Simulation summary

- LiTi3Se6 (P-3m1, #164): PBE+D3(BJ) electronic density of states near the Fermi level (within about 0.2 eV) 0.421 states/eV per atom
- NiRu (Pm-3m), at 1.5 GPa: SevenNet-0 (machine-learned potential) Hill-averaged shear modulus GH 35.56 GPa, VRH-averaged elastic modulus E 102.0 GPa, stiffness matrix element C11 266.4 GPa, stiffness matrix element C12 252.3 GPa, stiffness matrix element C44 87.68 GPa, νH 0.434
- PdNiSi2 (Pmn21, #31): rSCAN (remark: doubtful: it includes the strain energy of another functional's geometry) formation energy from the elements -0.43 eV atom⁻¹
- CdZnTe2 (I-42d, #122): r²SCAN volume 31.7 A^3/atom
- LiSbS2 (Pmmm), at 2 GPa: GGA-PBEsol longest Li bond length in the first coordination shell 2.361 angstrom, ΔV/V0 -4.281 %
- CsH (Pm-3m): PBE+D3(BJ) νH 0.206, speed of sound (longitudinal, polycrystalline) 2.572 km s⁻¹, speed of sound (shear waves, polycrystal) 1.566 km s⁻¹, elastic-constant Debye temperature TD 171.2 K
- cubic LaAlO3 (Pm-3m), -1% uniaxial strain along [110]: GGA-PBE lowest zone-center optical phonon frequency (negative if imaginary) 134.6 1/cm
- WMo2Al (Ama2), +2.4% uniaxial strain along [001], other dimensions held: GGA-PBEsol electronic density of states near the Fermi level (within about 0.2 eV) 0.452 states/eV per atom, total energy per atom referenced to zero strain 10.52 meV atom⁻¹, σ_uniaxial (tensile > 0) 9.234 GPa
- TaTe2, two-dimensional structure, ε_biax = +3% in plane: DFT-LDA calculated Eg 0.00 eV
- 2H-SnS2, (0001) biaxial strain, ε = +1%: MACE-MPA-0+D3(BJ) (machine-learned potential) lowest zone-center optical phonon frequency (negative if imaginary) 199.1 1/cm
- Cd3STe2 (Cm), at 2 GPa: AM05 calculated smallest direct gap 0.336 eV
- ScBi2FeO6 (R3, #146), +1% biaxial (0001) strain at constant perpendicular cell length: GGA-PBE max. atomic spin moment ms 3.926 μ_B, total energy per atom referenced to zero strain 2.030 meV atom⁻¹, average in-plane stress (tensile positive) 2.644 GPa
- Bi2Te3 (R-3m, #166), (0001) biaxial strain, ε = +0.75%: PBE+D3(BJ) total energy per atom referenced to zero strain 0.621 meV atom⁻¹, average in-plane stress (tensile positive) 0.437 GPa
- Pb2BiTaO6 (I4/m): HSE06@PBE calculated Eg 2.17 eV
- MgGeN2 (R3m, #160), (0001) biaxial strain, ε = +2%: DFT-LDA total energy per atom referenced to zero strain 9.744 meV atom⁻¹, average in-plane stress (tensile positive) 6.413 GPa
- TiGeO4 (P-421m, #113): GGA-PBEsol calculated smallest direct gap 1.444 eV
- HfZrWMo3 (R3m, #160), (0001) biaxial strain, ε = -3%: GGA-PBEsol (0001) out-of-plane strain 2.994 %
- Fe2GeSi (P21, #4): GGA-PBE a-axis lattice constant 4.566 angstrom, cell parameter along the b axis 4.565 angstrom, c lattice constant 4.575 angstrom, crystal density 7.399 g/cm3, mean nearest-neighbour (NN) spacing 2.325 angstrom, β angle of the conventional unit cell 90.71 °
- SnGe (F-43m): MS2 (remark: doubtful: it includes the strain energy of another functional's geometry) energy per atom referenced to the P3m1 structure -52.04 meV atom⁻¹
- lonsdaleite (C), (0001) biaxial strain, ε = +1.6%: LCBOP (force field) total energy per atom referenced to zero strain 10.87 meV atom⁻¹, average in-plane stress (tensile positive) 18.62 GPa
- LiNbO3-type MgTiO3 (R3c, #161): GGA-PBE static k value 23.1; vs measured: MgTiO3 (R-3): static permittivity 16 (ceramic, at 1 MHz)
- NbN (Fm-3m, #225): PBEsol+SOC mean magnitude of the group velocity on the Fermi surface 8.920 10⁵ m/s
- NbSnSe4, two-dimensional structure: WC electron work function 5.37 eV
- InAl6PAs6 (Imm2), on the lattice of GaAl6PAs6: GGA-PBE mean nearest-neighbour (NN) spacing 2.454 angstrom, mean distance d_avg of the 4 nearest atoms from the In site 2.604 angstrom